Calculated properties

KSi2As2 in Immm
functional: r2SCAN+rVV10
shear modulus: 16 GPa
Young's modulus: 41 GPa

Sn2Ti3C2 in R-3m
functional: r²SCAN
volume: 15 Å³/atom

Ta2Ga9Ca8CsSi6TeO42 in C2
functional: r²SCAN
electron self-trapping energy: 1.14 eV
depth of the self-trapped electron's level: 2.89 eV

BaTi3O7 in P21/m
functional: r²SCAN
magnetic moment: 0.0 μB/atom

BeAcGe in P6_3/mmc
functional: r²SCAN
magnetic moment: 0.2 μB/atom

Ru2PoTe3 in R-3
functional: HSE06
computed band gap: 0.6 eV

coccinite (mercuric iodide)
functional: HSE06+D3
magnetic moment: 0.0 μB/atom

CeIn5(BO3)6 in P-3
functional: r²SCAN
density: 5.38 g/cm³
energy above competing phases: 7 meV/atom
cohesive energy: 5.92 eV/atom

HgCuSiPS2 in P2_1
functional: HSE06
formation energy: -0.4 eV/atom

Cd2HgPt in Fm-3m
functional: r2SCAN+rVV10
formation energy: -0.1 eV/atom

Ti2ClF7 in C2/c
functional: r²SCAN
remark: with most of the surface rearranged
share of the equilibrium shape on its main form of face: 61 %
flatness of the equilibrium shape: 1.33
elongation of the equilibrium shape: 1.08
sphericity of the equilibrium shape: 0.85

VO2F·H2O in Pc
functional: r2SCAN+rVV10
shear modulus: 25 GPa
Young's modulus: 63 GPa